Calculated properties

A Zn_Al-Si_Al pair in aluminum nitride (charge +1, C1 symmetry) was studied in HSE06 at r²SCAN's lattice, where its average distance between the defect Si atom and 4 neighboring N atoms equals 1.770 Å.